Calculated properties

Mg5Pt3 (I4/mcm), (101) surface, 4.7 Å film by N12 => computed VBM–CBM gap 0.00 eV